Within rVV10, Al₂SeS (P3m1, #156) (on the lattice of Ga2SeS) is found to have a lowest optical phonon frequency at Γ (imaginary shown as negative) of 27.65 cm-1. Within r2SCAN meta-GGA, Ag₂PbCdCl₆ (R3, #146) is found to have a lowest optical phonon frequency at Γ (imaginary shown as negative) of 39.78 cm-1. Within r2SCAN meta-GGA, MgIn2 (P-62m) is found to have a formation energy per atom of -0.04 eV per atom. Within r2SCAN meta-GGA, Ba₂PdCu (R3m, #160) is found to have a mean density of states in a window of roughly ±0.2 eV centred on E_F of 0.841 states/eV per atom, a mean Fermi speed of 3.569 10⁵ m/s, an orientationally averaged unscreened plasma frequency of 3.434 eV, an intraband plasma frequency ω_p (E ∥ ab) of 3.579 eV, an intraband plasma frequency ω_p (E ∥ c) of 3.124 eV and a ρ_0λ averaged over transport directions of 18.30 10⁻¹⁶ Ω m².